| Compound | System | Functional | Remark | Core-level Mo 3d5/2 binding energy (from the Fermi level, calibrated to one measured line) [eV] | Core-level Mo 3d5/2 binding-energy shift (relative to the substrate's own line) [eV] |
|---|---|---|---|---|---|
| clean (110) surface of molybdenum | surface Mo atom (bonded to 10 Mo, and to C of the adsorbate; level with the adsorbate-free surface's top heavy atom; one of 3 alike) beside the adsorbed product of the step SiMe3* → SiMe2* + Me* (earlier: SiMe3(NMe2) dissociates at its bond to NMe2), surface concentration Γ = 0.89 nm⁻² | PBEsol ΔSCF on r²SCAN+rVV10 geometries | its lab check passed, but had no case like this; the product may have lower forms | 227.74 | -0.15 |